diamond cubic elemental silicon in #227, Ge_Si-Zn_Si associate, charge +1, spin 3/2, about C3v symmetry, nucleus: Si with 4 Si at 2.36 Å, 5.92 Å from the atom with the most spin, mean of 3 alike by PBEsol on HSE06 geometries (remark: the ground state is unsure; probably depends on the cell's size; sensitive to the k-mesh) -> ∫(ρ↑ − ρ↓) dV over the atom's Voronoi cell 0.030 electrons
4H-carborundum in #186, Si_C-Va_C associate, 4H polytype, charge -1, spin 1/2, on the quasi-cubic site of C and the quasi-cubic site of C, about C1 symmetry, nucleus: C with 4 Si at 1.86 to 1.90 Å, 4.79 Å from the atom with the most spin by r2SCAN on HSE06 geometries -> ∫(ρ↑ − ρ↓) dV over the atom's Voronoi cell 0.019 electrons